First-principles data

Calculations on orthorhombic tungsten manganese boride (WMn<sub>2</sub>B<sub>4</sub>) (Immm) ((010) in-plane biaxial strain of +4.5%, no out-of-plane cell relaxation) with MS-PBEl yield an electronic density of states near the Fermi level (within about 0.2 eV) of 0.343 states/eV per atom, a degree of spin polarisation around E<sub>F</sub> of -25.05 % and a largest single-site spin moment (m<sub>max</sub>) of 2.243 Bohr magnetons. Calculations on L12 Cu<sub>3</sub>Au (Pm-3m) with r²SCAN yield an electronic density of states near the Fermi level (within about 0.2 eV) of 0.279 states/eV per atom, a Voigt–Reuss–Hill shear modulus of 53.69 GPa, a Hill-averaged Young's modulus of 145.0 GPa, an elastic stiffness c11 of 205.9 GPa, an elastic stiffness c12 of 138.9 GPa and an elastic stiffness c44 of 73.63 GPa. Experimentally, Cu3Au (Pm-3m) has a C11 of 190.7 GPa (fcc, single crystal, ordered), a C12 of 138.3 GPa (single crystal) and a C44 of 66.3 GPa (single crystal). Experimentally, Cu3Au (fcc, Fm-3m) has a Young's modulus of 114.74 GPa (polycrystal). With HSE06, we obtain for PdB (Cmcm) an electronic density of states near the Fermi level (within about 0.2 eV) of 0.285 states/eV per atom and a mean magnitude of the group velocity on the Fermi surface of 7.090 10⁵ m/s. With rSCAN, we obtain for hexagonal titanium aluminum nitride (Ti<sub>2</sub>AlN) (P6<sub>3</sub>/mmc) (uniaxial strain ε = -1.6% along [0001]) an electronic density of states near the Fermi level (within about 0.2 eV) of 0.442 states/eV per atom.